First-principles data

compound & space group & case & method & remark & result \\
\hline
LuMoO$_4$Cl & P$\bar{1}$ & - & DFT-PBEsol & - & volume per atom 16.6 Å^3/atom \\
MgGeP$_2$O$_8$ & C2/m & - & DFT (LDA) & doubtful: it includes the strain energy of another functional's geometry & E$_f$ -2.50 eV per atom \\
Ta3Cr & P4/mmm & +2% biaxial strain in the (100) plane & DFT-PBEsol & - & lowest optical phonon frequency at Γ (imaginary shown as negative) 92.37 cm-1 \\
SiGe$_3$C$_4$ & P$\bar{4}$3m & - & GFN1-xTB (tight binding) & - & calculated energy band gap 2.99 eV \\
Sr$_2$BiSbO$_6$ & R$\bar{3}$ & P = 8 GPa & DFT-r2SCAN & - & calculated E$_g$ (direct) 3.578 eV \\
CdAlInSeTe$_3$ & P1 & - & DFT-r2SCAN & - & static ε$_r$ 10.4 \\
Cs$_2$RbIr$_3$S$_6$ (cesium rubidium iridium sulfide) & Cm & - & PET-MAD-S 1.6 (machine-learned potential) & - & compression modulus 72 GPa \\
γ′-TaCo$_3$ & - & under biaxial strain of +1.5% in the (001) plane & DFT-PBEsol & without LO-TO splitting & highest phonon wavenumber at q = 0 (without LO–TO splitting) 258 cm-1 \\
Sr$_2$PtO$_4$ (strontium platinum oxide) & Cmmm & - & DFT-PBEsol & - & compression modulus 98 GPa \\
NbPt$_4$ intermetallic & I4/m & - & DFT (LDA) & - & lowest optical phonon frequency at Γ (imaginary shown as negative) 108.0 cm-1 \\
Zn$_4$S$_3$Se & Pmm2 & - & SOGGA & - & calculated energy band gap 1.78 eV \\
MnFePtAl intermetallic & F$\bar{4}$3m & - & MACE-MPA-0 (machine-learned potential) & - & shear modulus (VRH average) 63.97 GPa; Young's modulus E in the Hill approximation 171.7 GPa; C11 212.5 GPa; C12 166.0 GPa; C44 122.4 GPa; Hill-averaged Poisson ratio 0.342 \\